Calculated properties

RPBE//r2SCAN+rVV10 gives the etch reaction Co(s) + 2 H(Me2amd)(g) → Co(Me2amd)2(g) + H2(g) (Me2amd = N,N'-dimethylacetamidinate) of bulk Co (space group P63/mmc) (remark: only r2SCAN+rVV10 has a lab check's verdict; another spin state is close in energy) an overall reaction energy per atom removed of 1.60 eV.
HSE06-D3(BJ)//r2SCAN+rVV10 gives the reaction Zn* + 2 F* + C2H6(g) → Zn vacancy + ZnF(C2H5)(g) + HF(g) at a top Zn atom (originally bonded to 5 F) on ZnF2 (110) surface (1.65 nm^2 surface supercell) (remark: r2SCAN+rVV10 missed its lab check on which materials etch) an overall reaction energy per atom removed of 4.24 eV.
r2SCAN+rVV10 gives the reaction Sc* + 3 F* + PMe3(g) → Sc vacancy + ScF3(PMe3)(g) at a top Sc atom (originally bonded to 5 F) on (100) ScF3 at the fivefold site (1.62 nm^2 surface supercell) (remark: not checked against measurements; the vacancy's form may be peculiar to r2SCAN+rVV10) an overall reaction energy per atom removed of 4.04 eV.
ωB97M-V//r2SCAN+rVV10 gives the reaction Zr* + 4 F* + HCl(g) → Zr vacancy + ZrF3Cl(g) + HF(g) at a top Zr atom (originally bonded to already come out onto the surface, 6.4 Å from its site, and has 6 F) on fluorinated (-111) surface of monoclinic ZrO2 with 18.0 F atoms per nm² (with surface reconstruction, 1.33 nm² surface cell) (remark: r2SCAN+rVV10 missed its lab check on which materials etch; the surface has many rebuilt forms, and lower ones may exist; the surface is metastable, as it has a lower form) an overall reaction energy per atom removed of 2.75 eV.
RPBE//r2SCAN+rVV10 gives the etch reaction 1/2 In2O3(s) + 3 HCl(g) + THF(g) → InCl3(THF)(g) + 1.5 H2O(g) of bulk In2O3 (space group Ia-3) (remark: only r2SCAN+rVV10 has a lab check's verdict; the last uptake includes an O atom's return to its site) an overall reaction energy per atom removed of -1.81 eV.
RPBE//r2SCAN+rVV10 gives the reaction Al* + 3 F* + 3 H(Me2amd)(g) → Al vacancy + Al(Me2amd)3(g) + 3 HF(g) (Me2amd = N,N'-dimethylacetamidinate) at a top Al atom (originally bonded to 5 F) on amorphous AlF3 (a-AlF3) (1.39 nm^2 surface supercell) (remark: r2SCAN+rVV10 missed its lab check on which materials etch; one site of one small amorphous model) an overall reaction energy per atom removed of 3.98 eV.
r2SCAN+rVV10 predicts that the etch reaction MgCl2(s) + PMe3(g) → MgCl2(PMe3)(g) of solid MgCl2 (space group R-3m) has an overall reaction energy per atom removed of 1.52 eV.
RPBE//r2SCAN+rVV10 predicts that the reaction Al* + 3 F* + 2 SiI4(g) → Al vacancy + AlFI2(g) + 2 SiFI3(g) at a top Al atom (originally bonded to 3 F and 3 O) on fluorinated (0001)-oriented alpha-phase Al2O3, fluorine areal density 10.2×10¹⁴ cm⁻² (with surface reconstruction, 1.37 nm² surface cell) (remark: r2SCAN+rVV10 missed its lab check on which materials etch; the starting site has a lower form; the surface has many rebuilt forms, and lower ones may exist) has an overall reaction energy per atom removed of 2.43 eV.
rev-vdW-DF2//r2SCAN+rVV10 predicts that the etch reaction ZnO(s) + 2 HCOOH(g) → Zn(HCOO)2(g) + H2O(g) of bulk ZnO (space group P63mc) (remark: only r2SCAN+rVV10 has a lab check's verdict) has an overall reaction energy per atom removed of 0.74 eV.
rev-vdW-DF2//r2SCAN+rVV10 gives the reaction Ga* + 3 F* + 2 H2(g) → Ga vacancy + GaH2F(g) + 2 HF(g) at a top Ga atom (originally bonded to 3 F and 2 O) on fluorinated β-Ga2O3(010) with 11.6×10¹⁴ F/cm² (1.37 nm^2 surface supercell) (remark: r2SCAN+rVV10 missed its lab check on which materials etch; the surface is metastable, as it has a lower form) an overall reaction energy per atom removed of 4.93 eV.
ωB97M-V//r2SCAN+rVV10 predicts that the reaction Hf* + 4 F* + HBr(g) → Hf vacancy + HfF3Br(g) + HF(g) at a top Hf atom (originally bonded to 6 F) on HfF4 (100) surface (1.52 nm^2 surface supercell) (remark: r2SCAN+rVV10 missed its lab check on which materials etch) has an overall reaction energy per atom removed of 3.86 eV.
rev-vdW-DF2//r2SCAN+rVV10 gives the etch reaction InF3(s) + 2 C2H6(g) → InF(C2H5)2(g) + 2 HF(g) of solid InF3 (space group R-3c) (remark: only r2SCAN+rVV10 has a lab check's verdict) an overall reaction energy per atom removed of 4.22 eV.
rev-vdW-DF2//r2SCAN+rVV10 predicts that the reaction Zr* + 4 F* + 3 HCOOH(g) → Zr vacancy + ZrF(HCOO)3(g) + 3 HF(g) at a top Zr atom (originally bonded to already come out onto the surface, 6.4 Å from its site, and has 6 F) on fluorinated (-111) surface of monoclinic ZrO2 with 18.0 F atoms per nm² (with surface reconstruction, 1.33 nm² surface cell) (remark: r2SCAN+rVV10 missed its lab check on which materials etch; the surface has many rebuilt forms, and lower ones may exist; the surface is metastable, as it has a lower form) has an overall reaction energy per atom removed of 2.73 eV.
RPBE//r2SCAN+rVV10 gives the reaction Hf* + 4 F* + 3 HI(g) → Hf vacancy + HfFI3(g) + 3 HF(g) at a top Hf atom (originally bonded to 5 F and 1 O) on F-covered amorphous HfO2 (6.7 F atoms/nm²) (1.19 nm^2 surface supercell) (remark: r2SCAN+rVV10 missed its lab check on which materials etch; one patch of a glass that a learned potential made; the surface is metastable, as it has a lower form) an overall reaction energy per atom removed of 2.61 eV.
r2SCAN+rVV10 gives the reaction Hf* + 4 F* + SiCl4(g) → Hf vacancy + HfF3Cl(g) + SiFCl3(g) at a top Hf atom (originally bonded to 6 F) on amorphous HfOF2 (1.39 nm² cell) (remark: this method missed its lab check on which materials etch; one site of one small amorphous model) an overall reaction energy per atom removed of 2.59 eV.
RPBE//r2SCAN+rVV10 predicts that the etch reaction 1/2 Y2O3(s) + 3 H(Me2amd)(g) → Y(Me2amd)3(g) + 1.5 H2O(g) (Me2amd = N,N'-dimethylacetamidinate) of solid Y2O3 (space group Ia-3) (remark: only r2SCAN+rVV10 has a lab check's verdict) has an overall reaction energy per atom removed of 1.67 eV.
r2SCAN+rVV10 predicts that the reaction Pd* + 2 Cl* + TMEDA(g) → Pd vacancy + PdCl2(TMEDA)(g) (TMEDA = tetramethylethylenediamine) at a top Pd atom (originally bonded to 4 Cl) on α-PdCl2(110) (1.55 nm² cell) (remark: not checked against measurements) has an overall reaction energy per atom removed of 1.83 eV.
HSE06-D3(BJ)//r2SCAN+rVV10 gives the reaction Zn* + 2 Cl* + 2 N2H4(g) → Zn vacancy + ZnCl2(N2H4)2(g) at a top Zn atom (originally bonded to 4 Cl) on (100)-oriented δ-ZnCl2 surface (1.82 nm^2 surface supercell) (remark: not checked against measurements) an overall reaction energy per atom removed of 0.62 eV.
rev-vdW-DF2//r2SCAN+rVV10 gives the etch reaction ZrF4(s) + 4 CF3COOH(g) → Zr(CF3COO)4(g) + 4 HF(g) of bulk ZrF4 (space group C2/c) (remark: only r2SCAN+rVV10 has a lab check's verdict) an overall reaction energy per atom removed of 2.91 eV.
r2SCAN+rVV10 predicts that the reaction Sr* + 2 F* + 2 Hacac(g) → Sr vacancy + Sr(acac)2(g) + 2 HF(g) at a top Sr atom (originally bonded to 7 F) on SrF2(111) (1.29 nm² cell) (remark: this method missed its lab check on which materials etch) has an overall reaction energy per atom removed of 5.81 eV.
ωB97M-V//r2SCAN+rVV10 gives the reaction Zr* + 4 F* + 3 Sn(acac)2(g) → Zr vacancy + ZrF(acac)3(g) + 3 SnF(acac)(g) at a top Zr atom (originally bonded to 6 F) on β-phase ZrF4(100) (1.54 nm^2 surface supercell) (remark: r2SCAN+rVV10 missed its lab check on which materials etch) an overall reaction energy per atom removed of 2.63 eV.
rev-vdW-DF2//r2SCAN+rVV10 predicts that the reaction La* + 3 F* + 3 CH3OH(g) → La vacancy + La(OCH3)3(g) + 3 HF(g) at a top La atom (originally bonded to 9 F) on LaF3 (0001) surface (1.33 nm^2 surface supercell) (remark: r2SCAN+rVV10 missed its lab check on which materials etch) has an overall reaction energy per atom removed of 7.20 eV.
rev-vdW-DF2//r2SCAN+rVV10 gives the reaction Mg* + 2 HCOOH(g) → Mg vacancy holding 2 H + Mg(HCOO)2(g) at a top Mg atom (originally bonded to 5 O) on bare MgO(100) (1.41 nm² cell) (remark: r2SCAN+rVV10 missed its lab check on which materials etch) an overall reaction energy per atom removed of 0.59 eV.
HSE06-D3(BJ)//r2SCAN+rVV10 predicts that the reaction Fe* + 2 Cl* + 2 Hacac(g) → Fe vacancy + Fe(acac)2(g) + 2 HCl(g) at a top Fe atom (originally bonded to 5 Cl) on FeCl2(10-14) (1.50 nm² cell) (remark: r2SCAN+rVV10 missed its lab check on which materials etch; includes a rearrangement of the surface; the vacancy's form may be peculiar to r2SCAN+rVV10) has an overall reaction energy per atom removed of 3.24 eV.
RPBE//r2SCAN+rVV10 gives the etch reaction NiCl2(s) + 2 iPrOH(g) → Ni(OiPr)2(g) + 2 HCl(g) of bulk NiCl2 (space group R-3m) (remark: only r2SCAN+rVV10 has a lab check's verdict) an overall reaction energy per atom removed of 2.16 eV.
ωB97M-V//r2SCAN+rVV10 predicts that the reaction Sn* + 4 F* + 2 PMe3(g) → Sn vacancy + SnF4(PMe3)2(g) at a top Sn atom (originally bonded to 6 F) on SnF4(001) (1.65 nm² cell) (remark: not checked against measurements) has an overall reaction energy per atom removed of 1.83 eV.
RPBE//r2SCAN+rVV10 gives the etch reaction TiO2(s) + 4 HCOOH(g) → Ti(HCOO)4(g) + 2 H2O(g) of bulk TiO2 (space group I41/amd) (remark: only r2SCAN+rVV10 has a lab check's verdict) an overall reaction energy per atom removed of 0.79 eV.
HSE06-D3(BJ)//r2SCAN+rVV10 gives the etch reaction CoCl2(s) + Hacac(g) → CoCl(acac)(g) + HCl(g) of bulk CoCl2 (space group R-3m) (remark: only r2SCAN+rVV10 has a lab check's verdict) an overall reaction energy per atom removed of 2.04 eV.
r2SCAN+rVV10 predicts that the etch reaction CuCl(s) + NH3(g) → Cu(NH2)(g) + HCl(g) of solid CuCl (space group F-43m) has an overall reaction energy per atom removed of 4.01 eV.
rev-vdW-DF2//r2SCAN+rVV10 predicts that the reaction Ga* + 3 F* + 3 Hacac(g) → Ga vacancy + Ga(acac)3(g) + 3 HF(g) at a top Ga atom (originally bonded to 5 F) on amorphous GaF3 (a-GaF3) (1.39 nm^2 surface supercell) (remark: r2SCAN+rVV10 missed its lab check on which materials etch; one site of one small amorphous model) has an overall reaction energy per atom removed of 1.55 eV.
r2SCAN+rVV10 predicts that the etch reaction LiF(s) + CH4(g) → Li(CH3)(g) + HF(g) of solid LiF (space group Fm-3m) has an overall reaction energy per atom removed of 5.67 eV.
HSE06-D3(BJ)//r2SCAN+rVV10 predicts that the reaction La* + 3 Cl* + CO(g) → La vacancy + LaCl3(CO)(g) at a top La atom (originally bonded to 8 Cl) on LaCl3 (10-10) surface (1.96 nm^2 surface supercell) (remark: not checked against measurements) has an overall reaction energy per atom removed of 4.61 eV.